Calculated properties

Crystal; Symmetry; Functional; Result
BiSeCl; Pnma; r2SCAN+rVV10; εs 32
Sc2AlSi2; P4/mbm; PBEsol, quasi-harmonic to first order; "direction-averaged linear CTE at room temperature from PBEsol 10.5 ppm/K; mean linear CTE (300–1000 K, PBEsol) 11.6 ppm/K; average Grüneisen parameter at room temperature (PBEsol) 1.55"
CaSn₄; Cmmm, No. 65; r2SCAN; "theoretical density 6.34 g/cm3; decomposition energy (negative if stable) 130 meV/atom; cohesion energy 3.22 eV per atom; electronic DOS g(EF) 0.48 per eV per atom"
RbIn4; I4/mmm; r2SCAN; lowest principal value of ρe-ph at room temperature from the r2SCAN functional 17.59 uOhm cm
rhombohedral AgBiSe₂; -; r2SCAN; magnetic moment per atom 0.0 μ_B/atom
CaAu₂O₄; I4₁/a, No. 88; r2SCAN; E_f -1.2 eV per atom
Li₂Cd₃H; P3̄m1, No. 164; r2SCAN; "theoretical density 5.92 g/cm3; decomposition energy (negative if stable) 108 meV/atom; cohesion energy 1.62 eV per atom; electronic DOS g(EF) 0.27 per eV per atom"
K2SiTe3; P21/m; r2SCAN+rVV10; E_f -0.7 eV per atom
SrPb2As2; R-3m; r2SCAN+rVV10; volume per atom 30 Å^3/atom
NiSbTe; P3m1; r2SCAN; E_f -0.2 eV per atom
RbRhSe₂; R3̄m, No. 166; r2SCAN+rVV10; "highest value of the Brillouin figure n⁷p²/(ρv) 978.2 10⁻⁹ m² s/kg; orientation-averaged dn/dp 0.15 10⁻³ per GPa; largest stress-optical coefficient 77.5 per TPa; maximum acousto-optic figure of merit M2 for longitudinal waves 119.48 10⁻¹⁵ s³/kg"
Cs₂W₂O₇; P3̄m1, No. 164; r2SCAN; volume per atom 27 Å^3/atom
Ta3Mo3BeSn2; P-62m; r2SCAN; "theoretical density 11.74 g/cm3; cohesion energy 5.68 eV per atom; electronic DOS g(EF) 0.53 per eV per atom"
NaF; P42/m; r2SCAN+rVV10; "min ω_opt(Γ) 69 cm⁻¹; highest Γ-point phonon frequency including LO–TO splitting 429 cm⁻¹"
Sc₂O₂(OH)F; Pm, No. 6; r2SCAN; "theoretical density 3.47 g/cm3; decomposition energy (negative if stable) 47 meV/atom; cohesion energy 6.14 eV per atom"
Ti₂MoSn; Cmcm, No. 63; PBEsol; PBEsol (∂P/∂T)_V at room temperature 3.68 MPa/K